Simulation summary

formula & space group & system & functional & remark & result \\
\hline
OH-terminated m-HfO$_{2}$(001) (7.6 bridging OH nm⁻²) & - & Cl atom (bonded to B, and to Hf of the surface) of intact adsorbed BCl3, adsorbed at an areal density of 0.95/nm² & PBEsol ΔSCF on r²SCAN+rVV10 geometries & its lab check passed, but had no case like this & binding energy E$_{b}$ of the chlorine 2p3/2 level with respect to the vacuum level of the surface without adsorbates (calibrated to one measured line) 204.38 eV \\
P42/nmc-phase Hf$_{0.5}$Zr$_{0.5}$O$_{2}$ whose cation sites are 6.25% Li and whose O sites are 4.69% vacant, the vacancies compensating the dopant & - & stress-free, Hf$_{15}$Zr$_{15}$Li$_{2}$O$_{61}$ SQS supercell, one configuration & DFT (PBEsol) & the same calculation in r2SCAN+rVV10 missed its lab check; the polar phase is strongly distorted; the tetragonal cell is distorted, and is tetragonal only on average; nearer to cubic than to tetragonal & relative energy with respect to the ferroelectric Pca2_1 phase -30.6 meV per formula unit \\
In-Zn-O in the amorphous phase (In:Zn at. ratio 1:1) & - & In atom (with a share of the trapped electrons; neighbours O at 2.10, 2.16, 2.24 and 2.61 Å; H at 2.42 Å; nearest metal Zn at 2.63 Å; 1.6 Å from the defect) at an O vacancy with one H 2.0 Å away (charge -1; as H on metal; the missing O was bonded to 1 In and 3 Zn; the metals nearest to the vacant site are In at 1.6 Å, Zn at 1.9 Å, Zn at 2.1 Å, Zn at 2.6 Å and Zn at 3.3 Å) & r2SCAN meta-GGA & not checked against measurements; a learned potential made the glass; it may ionize in a larger cell; metals trap two of the electrons, and in HSE06 such forms are almost never as stable as charge +1; without the cell's charged background, about 0.2 eV higher per unit of positive charge; with the core hole its sign may differ & initial-state contribution to the In 1s binding energy shift from the average over In atoms in the defect-free film 0.00 eV; initial-state In 1s core-level binding energy shift relative to the same atom in the defect-free structure 0.05 eV \\
C impurity in the coherent twin boundary (Σ3 [1$\bar{1}$0](111) symmetric tilt) of FCC Rh & - & interstitially segregated, 5.33 solute atoms per square nanometre & r²SCAN + Landauer transport & this method missed its lab check on pure metals' clean boundaries; the solute hardly binds there; the solute's site lies off the boundary plane; may not be converged & ΔRA relative to the clean boundary 0.16 fΩ m²; areal resistance 0.234 fΩ m²; ⟨R⟩, average electron reflection probability 34.1 %; Landauer conductance per unit area 1.459 ×10¹⁵ S/m² \\
rutile germania & P4$_{2}$/mnm & Mo dopant on a Ge site (Mo$_{\mathrm{Ge}}$), charge +1, spin 1/2, about D2h symmetry, nucleus: Ge with 6 O at 1.85 to 1.92 Å, 2.94 Å from the atom with the most spin, mean of 2 alike & HSE06 hybrid DFT & the sign means little, as η is near 1 & germanium-73 quadrupole coupling constant (QCC) -17.3 MHz; η$_{EFG}$ 0.96 \\
low-density a-InGaZnO$_{4}$ (ρ = 5.24 g/cm³) & - & O atom (neighbours In at 2.11 Å (which has 6 O), In at 2.16 Å (5 O), In at 2.17 Å (6 O), In at 2.37 Å (6 O)), defect-free, melt-quenched sample 8, broadened by 1 eV, energy scale aligned to the experimental peak of ZnO & r²SCAN with half a core hole & not checked against measurements; a learned potential made the glass & O K-edge XANES peak height (absolute cross section, peak 1 of 3) 1.50 Mb; X-ray absorption cross-section σ at the 2nd of 3 O K-edge peaks 1.26 Mb; O K-edge XANES peak cross-section (peak 3 of 3) 0.42 Mb \\
beta-silicon nitride & - & B–C complex (B$_{\mathrm{Si}}$–C$_{\mathrm{Si}}$), spin-polarized, total moment 1 μB at charge state 0 and 0 μB at charge state -1, not the lowest-energy structure but a metastable one at charge state -1 & DD-r²SCAN & the pair isn't bound at some charges; such barriers missed their lab check, and real ones can be far lower & activation barrier for capture of a hole at charge -1, Marcus model 0.44 eV \\
deposition reaction Co$_{2}$(CO)$_{8}$ + SiH$_{2}$I$_{2}$ → Co$_{2}$Si + 8 CO + 2 HI (solid Co$_{2}$Si, all other species gaseous) & - & - & r²SCAN+rVV10//rev-vdW-DF2 & this method missed its lab check, putting depositions too far uphill & E$_{elec}$(products) − E$_{elec}$(reactants) 6.56 eV; reaction free energy at 200 °C with each gas at 1 bar 0.64 eV; reaction free energy at 300 °C with each gas at 1 bar -0.47 eV; reaction free energy at 400 °C with each gas at 1 bar -1.58 eV \\
hafnon (hafnium orthosilicate) & - & Ti dopant on a Hf site (Ti$_{\mathrm{Hf}}$), charge -1, spin 1/2, about D2d symmetry, nucleus: Ti with 8 O at 2.12 to 2.27 Å, part of the defect and with the most spin & PBEsol on HSE06 geometries & transition-metal guests' couplings missed their lab check; the orbital term is left out, and may be large & dipolar hyperfine constant T for ⁴⁷Ti (A∥ = a$_{iso}$ + 2T) 17.3 MHz \\
Mo & Im-3m & ordered alloy with Ti on 1 of 16 Mo sites, neutral Mo15Ti cell of symmetry Pm-3m & r2SCAN meta-GGA & good to about 1 Å³ & (V$_{alloy}$ − V$_{host}$) per Ti atom -0.1 Å^3 \\
S substituting for one Co atom in the top layer of Co/Si-terminated CoSi$_{2}$(110) & - & structural relaxation displaces sulfur from the site & BEEF-vdW on rescaled rev-vdW-DF2 geometries & the same calculation in rev-vdW-DF2 missed its lab check on pure metals & substitution energy with S referenced to gas-phase H$_{2}$S minus H$_{2}$ and Co to ferromagnetic bulk Co -0.11 eV; E$_{segr}$ from a like site at 3.8 Å depth to this site (negative if exothermic) -2.30 eV \\
ordered Hf$_{0.5}$Zr$_{0.5}$O$_{2}$ & Pc & C–F complex (C$_{\mathrm{O}}$–F$_{\mathrm{O}}$), polar orthorhombic phase, Hf and Zr in alternate (001) planes, charge -2, spin 1/2, on the O site with 1 Hf and 2 Zr at a mean 2.11 Å and the O site with 2 Hf and 2 Zr at a mean 2.19 Å, about C1 symmetry, nucleus: Zr with 7 O at 2.08 to 2.22 Å, 3.31 Å from the atom with the most spin & PBEsol on HSE06 geometries & hardly checked against measurements for such a metal; the orbital term is left out, and may be large; the isotropic part lacks core polarization & ⁹¹Zr anisotropic hyperfine coupling constant b (A∥ = a + 2b) -5.48 MHz \\